Simulation summary

EAM (force field) predicts that a rhombohedral AgAl(11-20) slab (No. 166) (7.4 Å film) has a γ_surf of 1.13 J m⁻².

Experiment gives bulk MgCl2 (R-3m) a band gap of 9.2 eV. HSE06@PBE gives a sheet of beta-MgCl2 (P-3m1) (2 layers) a calculated direct gap Eg,dir of 7.306 eV.

PBE+D3 predicts that a freestanding sheet of monoclinic Bi3SbTe6 (No. 6) (1 layer) has an electron affinity χ of 4.28 eV.

LDA predicts that the (11-20) surface of ZrTiN2 (P-6m2) (4.6 Å film) has a near-Fermi-level density of states (DOS, window half-width ≈ 0.2 eV) of 0.732 states/eV per atom.

PET-MAD-S 1.6 (machine-learned potential) predicts that a neutral Al vacancy (site 3 of 3) in TiWAl6 (Cmmm) (32-atom cell, from the pure elements) has a defect formation energy of 1.89 eV.

HSE06@PBE gives a (100) film of In3PAsSb (about 9 Å thick ({100} on the underlying tetragonal axes), with Bi for the outermost As) a calculated direct gap Eg,dir of 0.714 eV.

GGA-PBE predicts that a β-tellurium trioxide(11-20) slab (10.1 Å film) has an electron affinity χ of 8.33 eV.

GGA-PBE gives a neutral Al vacancy in In3GaAl2Sb6 (P-4m2) (24-atom cell) (remark: doubtful) a net spin magnetic moment per cell of 0.288 Bohr magnetons and a maximum atom-resolved spin moment of 0.042 Bohr magnetons.